Calculated properties

CdSnAs2 [R-3m, rhombohedral] / r2SCAN+rVV10 / density: 7.04 g/cm³ / energy above competing phases: 133 meV/atom / cohesive energy: 2.78 eV/atom / states at Fermi level: 0.54 per eV per atom; vs experimental value: CdSnAs2 (chalcopyrite, I-42d): density = 5.72 g/cm³
Ba3ScInN4 [Pnna] / r2SCAN+rVV10 / volume: 20.0 Å³/atom
SrAg2Se2 [I41/amd] / DFT-r2SCAN / volume: 26.5 Å³/atom
CdFe2OTe3 [Pmc21] / DFT-HSE06 / theoretical least direct gap: 1.02 eV / theoretical band gap with spin-orbit coupling: 0.80 eV